Computed values

According to PBE, RbUSe<sub>2</sub> in R-3m, no. 166 has a net moment of 0.75 μB/atom.

According to r²SCAN+rVV10, YCCl in C2/m, no. 12 has a net moment of 0.00 μB/atom.

At the r2SCAN level, YHfTaO<sub>6</sub> in P-1, no. 2 shows a net moment of 0.00 μB/atom.

At the r2SCAN level, LaMn<sub>2</sub>SiN in Cmcm, no. 63 shows a net moment of 0.00 μB/atom.

According to r2SCAN, Rb<sub>2</sub>NiSb<sub>2</sub> in Cmcm, no. 63 has a net moment of 0.00 μB/atom.

At the r²SCAN+rVV10 level, LuTh<sub>2</sub>Te<sub>7</sub> in P2<sub>1</sub>/m, no. 11 shows a net moment of 0.00 μB/atom.

According to r2SCAN, MnNi3 in R-3m has a net moment of 1.38 μB/atom. As measured, MnNi3 (Cu3Au type, Pm-3m) has a saturation moment per atom of 1.1 μB (0 K, ordered state).

At the r2SCAN level, Ba2Pd4H in F-43m shows a net moment of 0.00 μB/atom.

At the r²SCAN+rVV10 level, Cu7O8 in P-1 shows a net moment of 0.07 μB/atom.

According to r2SCAN, AlB2-type LuB<sub>2</sub> has a net moment of 0.00 μB/atom.

At the PBE level, ZrTaOsIr in Pmmm, no. 47 shows a net moment of 0.00 μB/atom.

According to r²SCAN+rVV10, PbHfCl<sub>6</sub> in P-31c, no. 163 has a net moment of 0.00 μB/atom.

According to optB86b-vdW, KIrAs in P4/nmm has a net moment of 0.00 μB/atom.

At the r2SCAN level, C14 Laves phase ThTc<sub>2</sub> shows a net moment of 0.00 μB/atom.

At the r2SCAN level, CsNaZrF<sub>6</sub> in F-43m, no. 216 shows a net moment of 0.00 μB/atom.

According to r2SCAN, rhombohedral KNbO<sub>3</sub> in R3m, no. 160 has a net moment of 0.00 μB/atom.

According to r2SCAN, TlV2Se2F in P4/mmm has a net moment of 0.00 μB/atom.

According to r2SCAN, RbBiCu2F8 in I422 has a net moment of 0.00 μB/atom.

According to r²SCANh, ordered In<sub>0.2</sub>Al<sub>0.8</sub>P in C2, no. 5 has a net moment of 0.00 μB/atom.

At the PBE level, Cs<sub>2</sub>HgSe in Fm-3m, no. 225 shows a net moment of 0.00 μB/atom.

At the r2SCAN level, NaMg3InS5 in C2/m shows a net moment of 0.00 μB/atom.

According to r²SCANh, K2NaInH6 in Fm-3m has a net moment of 0.00 μB/atom.

At the HSE06 level, Li<sub>2</sub>Pd(CO<sub>3</sub>)<sub>2</sub> in P-1, no. 2 shows a net moment of 0.00 μB/atom.

According to r2SCAN, ordered Rb<sub>0.5</sub>K<sub>0.5</sub>Sn in Cc, no. 9 has a net moment of 0.00 μB/atom.

At the r2SCAN level, CaCoGaSi in Cmcm, no. 63 shows a net moment of 0.00 μB/atom.

At the HSE06 level, Na2PdS2 in Cmc21 shows a net moment of 0.00 μB/atom.

According to r²SCAN+rVV10, Ba<sub>6</sub>(S<sub>3</sub>)(SH)<sub>2</sub>SF<sub>6</sub> in P1, no. 1 has a net moment of 0.00 μB/atom.

At the r²SCAN+D4 level, C<sub>2</sub>N<sub>3</sub>Cl<sub>3</sub> in Cmc2<sub>1</sub>, no. 36 shows a net moment of 0.00 μB/atom.

At the PBEsol level, CoRh in P6<sub>3</sub>/mmc, no. 194 shows a net moment of 0.00 μB/atom.

According to r2SCAN, TmIr<sub>2</sub>Zn<sub>4</sub> in P4<sub>2</sub>/mnm, no. 136 (remark: 4f moments left out) has a net moment of 0.00 μB/atom.

At the r2SCAN level, Cr<sub>2</sub>Fe<sub>3</sub>Ge<sub>2</sub> in R3m, no. 160 (remark: the magnetic order is undecided) shows a net moment of 1.13 μB/atom.

According to r2SCAN, K2Cu3CoS4 in C222 has a net moment of 0.00 μB/atom.